Crystal	Space group	System	Method	Remark	Migration energy E$_m$ within the (010) plane excluding ZPE [eV]	ZPE-corrected (010) in-plane migration barrier (ZPE from r2SCAN) [eV]
orthorhombic zirconium disilicide	Cmcm, No. 63	oxygen hopping between interstitial positions	RPBE on rescaled r2SCAN geometries	not checked against measurements; an unconverged hop may be higher	0.66	0.64